Computed values

| formula | space group | system | functional | result |
|---|---|---|---|---|
| β-InSe | P63/mmc | Si substituting for In, 1 in 16 | HSE06+D3(BJ) | computed energy separation between the highest filled and lowest empty states 0.000 eV |
| Y6Au5Sn(010) surface | Cmmm | d_slab = 15.2 Å | HSE06 | computed band gap 0.00 eV |
| NbW6Mo5(001) surface | Immm | d_slab = 6.7 Å | r²SCAN | E_vac − EF 4.78 eV |
| MgIn2Po4 | I-42m | - | PET-MAD-S 1.6 (machine-learned potential) | lowest optical phonon frequency at Γ (imaginary shown as negative) 36.54 1/cm |
| WNi2(10-10) surface | P6/mmm | d_slab = 7.0 Å | PBEsol | DOS within ~0.2 eV of EF 1.012 states/eV per atom |
| Fe2Pd6Ag | C2/m | - | EAM (force field) | arithmetic mean of the Voigt and Reuss shear moduli 47.47 GPa; isotropic Young's modulus in the Voigt–Reuss–Hill (VRH) scheme 130.9 GPa; Poisson's ratio (Hill) 0.379; polycrystalline longitudinal elastic wave velocity vl 4.679 km s⁻¹; transverse elastic wave velocity in the polycrystal 2.069 km s⁻¹; ΘD (elastic) 286.6 K |
| SnPt2S2Se4 | Cm | - | r²SCAN+D3(BJ) | length of lattice vector a 19.13 angstrom; length of lattice vector b 3.698 angstrom; length of lattice vector c 5.640 angstrom |
| TaNb2Mo3 | Pmma | neutral Ta_Mo center (site 2 of 3), simulation box of 24 atoms | r²SCAN | average outward displacement of the defect's nearest neighbors 0.024 angstrom; maximum displacement of a host atom from its unrelaxed position 0.039 angstrom |